* Sr<sub>3</sub>GaN<sub>3</sub>(0001) (P6<sub>3</sub>/m)/YOF(0001) (R-3m): r2SCAN+rVV10 separation work 0.61 J/m2, shortest nearest-neighbour distance across the interface 2.50 Å, potential step due to the interface dipole -0.13 eV
* O interstitial at the NiSi/Si interface with NiSi(100) ∥ Si(111), 1.3×10¹⁴ per cm²: r2SCAN meta-GGA (remark: another sort of site lies lower; the contact is strongly strained; an idealized interface; this method failed its lab check) E<sub>rel</sub> of an interstitial in bulk Si vs. the main interface site 0.37 eV, interfacial interstitial energy relative to the main interface site 0.00 eV, energy for Ni-site substitution in the NiSi interior with respect to the main interfacial site 2.04 eV, E(interstitial in NiSi bulk) − E(main interface site) 2.69 eV
* Si-on-Si<sub>0.75</sub>Ge<sub>0.25</sub>(001) heterojunction with Ga incorporated on an interfacial Ge or Si lattice site, 1.66×10¹⁴ per cm²: r2SCAN meta-GGA (remark: the alloy is an ordered stand-in) total energy with the impurity replacing Si in the first atomic layer of Si<sub>0.75</sub>Ge<sub>0.25</sub> minus that with it at the main interface site 0.03 eV, energy on the substitutional site in the interior of Si relative to the main interface site 0.14 eV
* largely disordered CdRh/HfO<sub>2</sub> interface, with 7 interfacial O atoms per nm²: r2SCAN meta-GGA (remark: a learned potential made the glass; this method failed its lab check) eWF 5.710 eV
* YZn(110) (Pm-3m)/NbAu<sub>2</sub>(10-11) (P6/mmm): r2SCAN+rVV10 separation work 3.24 J/m2, shortest nearest-neighbour distance across the interface 2.53 Å, contact potential difference -1.19 eV
* ZnO(0001) with a Ru<sub>2</sub>B<sub>3</sub> overlayer: r2SCAN meta-GGA interfacial energy 0.10 J/m2
* I4/mmm WSi2(101) on Imma Zn2SnO4(100) [spinel (110)]: r2SCAN+rVV10 shortest nearest-neighbour distance across the interface 1.63 Å, potential step due to the interface dipole -1.16 eV
* Cu(111)–anatase-type TiO<sub>2</sub>(001) interface: r2SCAN+rVV10 with HSE06 band edges electron injection barrier 0.17 eV
* NdHg(100) (Pm-3m)/ThCl<sub>4</sub>(001) (I4<sub>1</sub>/amd): r2SCAN+rVV10 shortest nearest-neighbour distance across the interface 2.82 Å, potential step due to the interface dipole -0.59 eV
* Cd(10-10)/1L-HfSe<sub>2</sub> contact: r2SCAN+rVV10 vacuum level shift on adding the 2D layer 0.729 eV
* R-3m B13C2(0001) on R-3m Ba3P2O8(0001): r2SCAN+rVV10 (remark: this method failed a lab check: work of separation) separation work 0.97 J/m2
* SrTiO<sub>3</sub>(100) (Pm-3m) on RuP<sub>2</sub>(101) (Pnnm): r2SCAN+rVV10 with HSE06 band edges valence band step from the substrate to the film -2.36 eV, conduction band step from the substrate to the film -0.07 eV